formula & space group & case & method & result \\
\hline
ordered Ba₀.₅Ca₀.₅AgZn & P3̄m1 & - & GAM & electronic density of states near the Fermi level (within about 0.2 eV) 0.588 states/eV per atom \\
La₂Au₂Ga & P4/mbm & (100) face, 7.9 Å film & DFT (PBEsol) & E_surf 1.04 J/m^2 \\
Co4PdNi & P-6m2 & (11-20) surface, 3.8 Å film & HSE06 hybrid DFT & electronic density of states near the Fermi level (within about 0.2 eV) 0.276 states/eV per atom; spin polarisation near the Fermi level -17.59 %; maximum spin magnetic moment on a single atom 2.212 μ_B \\
Hf₃Zr₂CN₄ & C2/m & neutral N self-interstitial, 30-atom cell & DFT (PBEsol) & largest displacement magnitude among host-lattice atoms 0.573 angstrom \\